First-principles data

rev-vdW-DF2 gives a neutral C interstitial in graphite (C) (P63/mmc) (36-atom cell, from the pure elements) a formation energy E_f of 7.15 eV.
r²SCAN gives a neutral interstitial C atom in AlRe2B2 (Cmmm, no. 65) (vs. pure elements, 25 atoms/cell) (remark: doubtful) a formation energy E_f of 3.38 eV.
revTPSS predicts that a neutral Mo antisite on the W site in MoWTaN3 (P3m1, no. 156) (vs. pure elements, 24 atoms/cell) (remark: doubtful: it includes the strain energy of another functional's geometry) has a formation energy E_f of -0.51 eV.
PBEsol gives a neutral N interstitial in rock-salt HfN (Fm-3m) (32-atom cell, N-rich) (remark: doubtful) a formation energy E_f of 2.99 eV.
LDA predicts that a neutral Mg vacancy (next to 1 S and 3 Te) in ordered MgS0.5Te0.5 (P3m1, no. 156) (vs. pure elements, 36 atoms/cell) (remark: doubtful: it includes the strain energy of another functional's geometry) has a formation energy E_f of 3.83 eV.
vdW-DF gives a neutral Zr-on-Hg antisite (site 1 of 2) in ZrScHg6 (P-6m2) (24-atom cell, from the pure elements) (remark: doubtful: it includes the strain energy of another functional's geometry) a formation energy E_f of 0.13 eV.
PBEsol gives a neutral P vacancy (site 4 of 4) in InAl2P3 (Pmm2) (24-atom cell, from the pure elements) (remark: doubtful: it includes the strain energy of another functional's geometry) a formation energy E_f of 4.23 eV.
r²SCAN gives a neutral N vacancy in In2PN (P-4m2, no. 115) (vs. pure elements, 32 atoms/cell) (remark: doubtful: it includes the strain energy of another functional's geometry) a formation energy E_f of 0.87 eV.
PBE predicts that a neutral Cd vacancy in CdTe (P3m1) (36-atom cell, Cd-rich) (remark: doubtful: it includes the strain energy of another functional's geometry) has a formation energy E_f of 1.90 eV.
r²SCAN predicts that a neutral Ti antisite on the Hf site in TiHfCO (R3m, no. 160) (vs. pure elements, 28 atoms/cell) has a formation energy E_f of -0.01 eV.
MACE-MPA-0 (machine-learned potential) predicts that a neutral Ag vacancy in AgCa (Cmcm, no. 63) (24-atom simulation cell, Ca-rich chemical potentials) has a formation energy E_f of 0.15 eV.
PBEsol predicts that a neutral In antisite on the Te site (site 2 of 2) in tetraindium tritelluride (In4Te3) (R-3m, no. 166) (28-atom simulation cell, Te-rich chemical potentials) has a formation energy E_f of 1.32 eV.
PBE gives a neutral Se-on-S antisite in MgCdSSe (P3m1) (36-atom cell, from the pure elements) a formation energy E_f of 0.22 eV.
PET-OMAD-S (machine-learned potential) predicts that a neutral B vacancy (site 1 of 4) in Ti3NbB4 (Pm) (under -2.4% of biaxial strain in the (010) plane (on the ordered crystal's own axes), 32-atom cell, from the pure elements) has a formation energy E_f of 3.06 eV.
SevenNet-l3i5 (machine-learned potential) predicts that a neutral O vacancy (site 4 of 6) in Nb2ZrHfO8 (Pmm2, no. 25) (vs. pure elements, 24 atoms/cell) has a formation energy E_f of 4.21 eV.
PBEsol predicts that neutral interstitial Cu in Cu2ThSi2 (I4/mmm, no. 139) (vs. pure elements, 25 atoms/cell) has a formation energy E_f of 3.31 eV.
LDA predicts that neutral interstitial Al in AlInPAs (Pmm2, no. 25) (vs. pure elements, 32 atoms/cell) has a formation energy E_f of 3.21 eV.
MACE-MPA-0+D3(BJ) (machine-learned potential) predicts that a neutral Se antisite on the Mo site in a sheet of molybdenum diselenide (MoSe2) (36-atom simulation cell, Se-rich chemical potentials) has a formation energy E_f of 2.32 eV.
PET-OMat-S (machine-learned potential) predicts that a neutral W vacancy in W2MoSi6 (C222) (36-atom cell, from the pure elements) has a formation energy E_f of 2.29 eV.
PET-OMAD-S (machine-learned potential) gives a neutral interstitial H atom in zirconium nitride (ZrN) (P6_3/mmc, no. 194) (36-atom simulation cell, Zr-rich chemical potentials) a formation energy E_f of 0.53 eV.
PBEsol predicts that a neutral Ta vacancy in NbTaLi2O6 (R3, no. 146) (vs. pure elements, 40 atoms/cell) has a formation energy E_f of 18.28 eV.
PBE predicts that a neutral Mg antisite on the Zn site in Zn2MgO3 (I-4m2, no. 119) (biaxially strained by -2.4% in the (001) plane, supercell of 30 atoms, pure-element chemical potentials) (remark: doubtful: it includes the strain energy of another functional's geometry) has a formation energy E_f of -2.20 eV.
vdW-DF predicts that a neutral Ti antisite on the Ta site in TiTa2C3 (Immm, no. 71) (vs. pure elements, 30 atoms/cell) (remark: doubtful: it includes the strain energy of another functional's geometry) has a formation energy E_f of -0.78 eV.
PBE gives a neutral Hf vacancy (next to 2 Hf, 10 Si and 2 Ta) in TaHf3Si8 (C222, no. 21) (vs. pure elements, 24 atoms/cell) a formation energy E_f of 3.95 eV.